Calculated properties

rutile SnO2 in P42/mnm, vacancy of Sn next to interstitial H, charge -2, spin 1/2, about C1 symmetry, nucleus: Sn with 6 O at 1.95 to 2.09 Å, 4.74 Å from the atom with the most spin
functional: PBEsol on HSE06 geometries
remark: the isotropic part lacks core polarization
isotropic ¹¹⁹Sn hyperfine coupling a: 30.8 MHz
axial ¹¹⁹Sn hyperfine coupling b (A∥ = a + 2b): -1.82 MHz